Computed values

A surface Al atom (bonded to 3 O, and to F of the adsorbate; 0.3 Å above the adsorbate-free surface's top heavy atom) beside intact adsorbed MoF6 on bare α-Al2O3(0001) (coverage 0.73 per nm²) was studied in HSE06 ΔSCF on r2SCAN+rVV10 geometries (remark: its lab check passed, but had no case like this; partly dissociated, with a bond stretched by over 18%; at best metastable, as a reacted form is lower; a bond of the surface opens), where its aluminum 2p3/2 core-electron binding energy shift (ΔCEBE) from the same level in the substrate equals 0.05 eV.